Simulation summary

## amorphous In-Ga-Zn-O (In:Ga:Zn = 3:2:1), O atom (bonded to 2 In, 1 Ga and 1 Zn; 3.28 Å from the defect) at an O vacancy holding one H (charge +1; as H on metal; the missing O was bonded to 2 In and 2 Ga; nearest metals Ga at 1.8 Å, Ga at 2.1 Å, In at 2.5 Å, In at 2.6 Å and In at 3.6 Å)
HSE06 on r²SCAN geometries results
remark: such values missed their lab check; a learned potential made the glass; the sign means little, as η is near 1
quadrupole coupling C_Q of ¹⁷O: -2.45 MHz

## amorphous In-Zn oxide (In:Zn = 5:1), O atom (bonded to 3 In at 2.07 to 2.22 Å), defect-free, quenched sample 4
HSE06 on r²SCAN geometries results
remark: such values missed their lab check; a learned potential made the glass
quadrupole coupling C_Q of ¹⁷O: 5.80 MHz

## amorphous InZnO_x (In/Zn = 2/1), O atom (bonded to 3 In and 1 Zn; to 4 In and 1 Zn without the defect; 2.65 Å from the defect) at interstitial H (charge -1; as a hydroxyl; nearest metals Zn at 2.3 Å, In at 2.5 Å, In at 2.7 Å, In at 2.8 Å and In at 2.9 Å)
HSE06 on r²SCAN geometries results
remark: such values missed their lab check; a learned potential made the glass; it may ionize in a larger cell; metals trap two of the electrons, and in HSE06 such forms are almost never as stable as charge +1
quadrupole coupling C_Q of ¹⁷O: -2.24 MHz

## amorphous GaZnO_x (Ga/Zn = 1/1), O atom (bonded to 1 Ga and 3 Zn; 3.89 Å from the defect) at an O vacancy (charge +2; the missing O was bonded to 2 Ga and 1 Zn; nearest metals Ga at 2.0 Å, Ga at 2.1 Å, Zn at 2.5 Å, Ga at 3.3 Å and Ga at 3.4 Å)
LAK on r²SCAN geometries results
remark: such values missed their lab check; a learned potential made the glass; the sign means little, as η is near 1
quadrupole coupling C_Q of ¹⁷O: -2.64 MHz